Simulation summary

LaIrGe (space group I41md), (101) surface, ending in half a plane of La over Ge by DFT (r2SCAN) -> workfunction 3.68 eV
Hf$_{2}$(CN$_{2}$)N$_{2}$ (space group P$\bar{3}$m1, #164), interstitial Hf by r2SCAN with HSE06 band edges -> photoluminescence linewidth at 300 K for recombination of a conduction-band electron with the defect in charge state +1 0.60 eV